Computed values

Compound, Space group, System, Theory, ΔE_sub [eV]
AgAu2Ga2Sc, "P-3m1, #164", "Hf substitutional on Sc (Hf_Sc), 1 in 6", HSE, 0.87